First-principles data

We ran LDA on r²SCAN+rVV10 geometries on an unsupported (110) nanosheet comprising 8 cationic layers of orthorhombic Pca21-HfO<sub>2</sub> (polar axis along c, 3 O replaced by NH on each surface per 36 Å² cell) (remark: not checked against measurements) and found that its surface energy (mean of both faces, relative to the crystal and free NH3 and H2O at 0 K) is 3.25 J/m², its energy relative to the bulk monoclinic (P21/c) phase and free NH3 and H2O at 0 K is 974.3 meV per cation, its energy of the crystal that it was cut from relative to the bulk monoclinic (P21/c) phase is 48.6 meV per cation and its energy change from the bare film (per O replaced by NH, taking up NH3 and giving off H2O, negative if favorable) is 1.047 eV. When a free-standing (110) film of 6 cation layers cut from tetragonal (P42/nmc) ZrO2 (indexed on a 3.6 × 3.6 × 5.2 Å cell, with 2 NH3 taken up on each face per 26 Å² cell) is calculated with LDA on r²SCAN+rVV10 geometries (remark: not checked against measurements; it may have no barrier to the lower form; only metastable), the surface energy (mean of both faces, relative to the crystal and free NH3 at 0 K) is 0.44 J/m², the energy relative to the bulk monoclinic (P21/c) phase and free NH3 at 0 K is 174.6 meV per cation and the energy change from the bare film (per NH3 taken up, negative if favorable) is -1.417 eV. When an isolated slab with 12 metal-atom layers built from bulk P21/c Hf<sub>0.5</sub>Zr<sub>0.5</sub>O<sub>2</sub> in the (010) orientation (clean surfaces, Hf and Zr occupying alternate lattice planes) is calculated with LDA on r²SCAN+rVV10 geometries (remark: not checked against measurements), the surface energy (mean of both faces) is 1.67 J/m², the energy relative to the bulk monoclinic (P21/c) phase is 230.3 meV per cation and the magnitude of the difference between its faces' vacuum levels is 0.08 eV.